DFT results

We ran DFT-HSE06 on a film with its surfaces parallel to the (010) planes of W2RuZr3Si3 (~12 Å thick ({10-10} of the parent hexagonal lattice), outermost Si replaced by C) and found that its work function is 3.51 eV.

When a (100) film of W2MoSi6 (about 12 Å thick ({112} on the underlying tetragonal axes), with As for the outermost Si) is calculated with DFT-PBEsol, the work function is 4.55 eV.

We ran DFT-PBE on Al4CuRu(11-20) surface (R-3m) (4.1 Å thick layer) and found that its work function is 4.40 eV.

We ran DFT-PBE on C49 ZrSi2(001) surface (9.1 Å thick layer) and found that its work function is 4.31 eV. Measurements on ZrSi2 (Cmcm) find a work function of 3.95 eV.

We ran DFT-r2SCAN on FeB-type HfSi(100) surface (Pnma) (6.8 Å thick layer) and found that its work function is 2.77 eV.

We ran DFT-PBE on TiZrN(100) surface (Pmn21) (7.9 Å thick layer) and found that its work function is 3.08 eV.

We ran DFT-r2SCAN on In4CuAg(100) surface (I422) (13.5 Å thick layer) and found that its work function is 4.08 eV.

We ran PW91 on the (010) surface of TaWO4 (Cmmm) (14.2 Å film) and found that its work function is 5.07 eV.

We ran DFT-PBEsol on the (010) surface of Ta2NbWMo2 (Cmm2) (6.9 Å film) and found that its work function is 4.83 eV.

We ran rev-vdW-DF2 on an atomically thin sheet of SnCuO2 (P4mm) (N = 3 layers) (remark: doubtful) and found that its work function is 5.44 eV.

We ran DFT (LDA) on WGeSi(100) surface (I4mm) (4.9 Å thick layer) and found that its work function is 5.04 eV.

When a sheet of TiSSe is calculated with revPBE, the work function is 5.35 eV.

We ran DFT-r2SCAN on NiTiZrSi3(010) surface (Amm2) (7.4 Å thick layer) and found that its work function is 4.37 eV.

When a film with its surfaces parallel to the (111) planes of Au (thickness ~7 Å, Pt replacing the outermost Au atoms) is calculated with revPBE (remark: doubtful), the work function is 5.78 eV.

When a film with its surfaces parallel to the (001) planes of TiC (thickness ~13 Å, Hf replacing the outermost Ti atoms) is calculated with DFT-PBEsol, the work function is 4.14 eV.

We ran DFT-PBEsol on the (001) surface of IrO2 (P42/mnm) (7.9 Å film) and found that its work function is 5.06 eV.

When Co3PtPd2O6(100) surface (C2/m) (9.8 Å thick layer) is calculated with DFT-PBE, the work function is 4.64 eV.

When the (001) surface of marcasite LiO2 (Pnnm) (3.9 Å film) is calculated with DFT-PBE, the work function is 4.24 eV.

When Cr2WP3(11-20) surface (P-6m2) (4.7 Å thick layer) is calculated with DFT-r2SCAN (remark: doubtful), the work function is 4.92 eV.

We ran DFT-PBEsol on CuO(101) surface (P42/mmc) (10.1 Å thick layer) and found that its work function is 5.44 eV. Measurements on CuO (tenorite, C2/c) find a work function of 5.3 eV.

We ran DFT-PBE on P substituting for Se in a sheet of HfSe2 (under -0.8% of biaxial strain in its plane, 12.5% P) and found that its work function is 5.85 eV.

We ran DFT-r2SCAN on the (110) surface of Ti2CN (P4/mmm) (4.2 Å film) and found that its work function is 3.17 eV.

When the (100) surface of Th2S3-type Ti2O3 (Pnma) (11.7 Å film) is calculated with DFT-PBEsol, the work function is 4.59 eV. Experiment gives Ti2O3 (R-3c) a work function of 3.9 eV (single crystal, (10-12) face, UHV cleaved).

We ran r2SCAN+D4 on CdSrSi3(100) surface (I4mm) (4.6 Å thick layer) and found that its work function is 3.99 eV.